1. PtCo2Si6 [Immm], (001) surface, 11.4 Å film: DFT-PBEsol DOS near EF (about ±0.2 eV) 0.463 states/eV per atom
2. B20 NiSi (001) surface [P2₁3], film thickness 11.3 Å: PW91 DOS near EF (about ±0.2 eV) 0.368 states/eV per atom
3. α-Hf (101̄0) surface, film thickness 11.0 Å: DFT (r2SCAN) DOS near EF (about ±0.2 eV) 1.241 states/eV per atom
4. ordered Sn₀.₂₅Si₀.₂₅Ge₀.₅ [P3m1]: DFT (LDA) DOS near EF (about ±0.2 eV) 0.063 states/eV per atom
5. L12 Ni3Fe [Pm-3m], (111) surface, 4.1 Å film: vdW-DF-cx DOS near EF (about ±0.2 eV) 1.232 states/eV per atom, spin polarization P close to the Fermi level -67.82 %, largest atomic spin magnetic moment 2.955 Bohr magnetons
6. Ni (001) surface [Fm3̄m], film thickness 8.7 Å: DFT-PBEsol DOS near EF (about ±0.2 eV) 1.674 states/eV per atom, spin polarization P close to the Fermi level -80.86 %, largest atomic spin magnetic moment 0.788 Bohr magnetons
7. CoCuSi₂ [Pmn2₁]: DFT-PBE DOS near EF (about ±0.2 eV) 0.351 states/eV per atom
8. trigonal CTi₂ (112̄0) surface [R3̄m], film thickness 4.6 Å: DFT (LDA) DOS near EF (about ±0.2 eV) 1.243 states/eV per atom
9. FeSi-type CrSi: PBE+rVV10L DOS near EF (about ±0.2 eV) 1.062 states/eV per atom
10. fluorite-type AuIn₂ (111) surface, film thickness 7.5 Å: DFT-PBEsol DOS near EF (about ±0.2 eV) 0.430 states/eV per atom
11. AuLi₂P [P6₃/mmc]: DFT-PBEsol DOS near EF (about ±0.2 eV) 0.076 states/eV per atom
12. CHf₂Si [Pmn2₁]: DFT (r2SCAN) DOS near EF (about ±0.2 eV) 0.411 states/eV per atom
13. WC-type CTa (112̄0) surface, film thickness 7.6 Å: DFT-PBE (remark: doubtful) DOS near EF (about ±0.2 eV) 0.364 states/eV per atom
14. CSi (100) surface [Ama2], film thickness 5.7 Å: DFT-PBEsol DOS near EF (about ±0.2 eV) 0.344 states/eV per atom
15. bcc Fe: DFT (r2SCAN) DOS near EF (about ±0.2 eV) 0.709 states/eV per atom, mean Fermi velocity ⟨vF⟩ 4.440 10⁵ m/s, spin polarization P close to the Fermi level -48.37 %, largest atomic spin magnetic moment 2.677 Bohr magnetons [measured: ordered moment = 2.18 μB (for Fe, net of 3d and 4s parts, neutron diffraction)]
16. MoN₂Ta (101̄0) surface [P3̄m1], film thickness 7.4 Å: DFT-PBE DOS near EF (about ±0.2 eV) 0.386 states/eV per atom
17. CSeW [Pmn2₁]: DFT (LDA) DOS near EF (about ±0.2 eV) 0.348 states/eV per atom
18. In₃Mg (111) surface [Pm3̄m], film thickness 10.7 Å: DFT-PBE (remark: doubtful) DOS near EF (about ±0.2 eV) 0.345 states/eV per atom
19. beta-SrSi2 [I41/amd], (110) surface, 10.9 Å film: DFT-PBEsol DOS near EF (about ±0.2 eV) 0.385 states/eV per atom
20. L10 FePt (101) surface, film thickness 17.5 Å: WC DOS near EF (about ±0.2 eV) 0.766 states/eV per atom, spin polarization P close to the Fermi level -45.27 %, largest atomic spin magnetic moment 2.998 Bohr magnetons
21. V2WC3 [P-62c], (10-10) surface, 8.5 Å film: DFT-PBE DOS near EF (about ±0.2 eV) 0.502 states/eV per atom
22. CNNbTi (112̄0) surface [R3m], film thickness 9.2 Å: DFT-PBE (remark: doubtful) DOS near EF (about ±0.2 eV) 0.327 states/eV per atom
23. zincblende BiGa (110) surface [F4̄3m], film thickness 11.2 Å: LDA (VWN) (remark: doubtful) DOS near EF (about ±0.2 eV) 0.058 states/eV per atom
24. KNi2Se2 [I4/mmm]: DFT (r2SCAN) DOS near EF (about ±0.2 eV) 1.113 states/eV per atom
25. AgSe (110) surface [F4̄3m], film thickness 6.3 Å: DFT-PBE DOS near EF (about ±0.2 eV) 1.392 states/eV per atom
26. LuNi2Ge2 [I4/mmm], (100) surface, 8.1 Å film: DFT-PBE DOS near EF (about ±0.2 eV) 0.613 states/eV per atom
27. Mn2BiAs [P-6m2]: WC DOS near EF (about ±0.2 eV) 0.565 states/eV per atom, mean Fermi velocity ⟨vF⟩ 4.002 10⁵ m/s, spin polarization P close to the Fermi level 4.08 %, largest atomic spin magnetic moment 3.065 Bohr magnetons
28. Nb₂W (001) surface [Fmmm], film thickness 20.6 Å: optB86b-vdW DOS near EF (about ±0.2 eV) 0.887 states/eV per atom
29. AuPdSn₂ [P3̄m1]: DFT-PBEsol DOS near EF (about ±0.2 eV) 0.365 states/eV per atom, mean Fermi velocity ⟨vF⟩ 9.279 10⁵ m/s
30. WGeSi, (010) film, about 8 Å thick ({001} on the underlying tetragonal axes), with Pt for the outermost Ge: LDA (VWN) DOS near EF (about ±0.2 eV) 0.686 states/eV per atom
31. CuAu-type BiLi (110) surface, film thickness 11.8 Å: r2SCAN+D3(BJ) DOS near EF (about ±0.2 eV) 0.358 states/eV per atom
32. hexagonal close-packed Ru: DFT-PBE DOS near EF (about ±0.2 eV) 0.796 states/eV per atom, mean Fermi velocity ⟨vF⟩ 6.571 10⁵ m/s